First-principles data

* ThRu2As2 [I4/mmm], (001) face: PET-MAD, on structures that it relaxed and DFT didn't (remark: on (001), nearest to As) E_ads(dissociated N2, adjacent fragments, MLIP//MLIP) -1.54 eV
* ThRhSb2 [P4/nmm], (101) face: PET-MAD, on structures that it relaxed and DFT didn't (remark: on (101), nearest to Sb and Th) E_ads(dissociated N2, adjacent fragments, MLIP//MLIP) 0.09 eV
* Pr2MgNi2 [P4/mbm], (201) face: PET-MAD, on structures that it relaxed and DFT didn't (remark: on (201), next to Mg, Ni and Pr) E_ads(dissociated N2, adjacent fragments, MLIP//MLIP) -3.49 eV
* Nb2TcRhAs2 [P21/m], (210) surface: PET-MAD, on structures that it relaxed and DFT didn't (remark: on (210), nearest to Nb) E_ads(dissociated N2, adjacent fragments, MLIP//MLIP) -1.70 eV
* B2 TiOs [Pm-3m], (110) surface: PET-MAD, on structures that it relaxed and DFT didn't (remark: on (110), nearest to Os and Ti) E_ads(dissociated N2, adjacent fragments, MLIP//MLIP) -1.76 eV